Simulation summary

Fe3V2O8 in #166; r2SCAN; mass density 4.64 g/cc; decomposition energy (negative if stable) 72 meV per atom; atomisation energy per atom 5.58 eV/atom; electronic DOS g(E_F) 0.27 per eV per atom
TlMgCl3 in #62; r2SCAN+rVV10; mass density 4.62 g/cc; decomposition energy (negative if stable) 11 meV per atom; atomisation energy per atom 3.46 eV/atom
Cs2La2Ti3O10 in #139; r2SCAN; mass density 5.67 g/cc; atomisation energy per atom 6.32 eV/atom
Ca2CdSnS4 in Pmmm; vdW-DF-cx; mass density 4.09 g/cc; decomposition energy (negative if stable) 35 meV per atom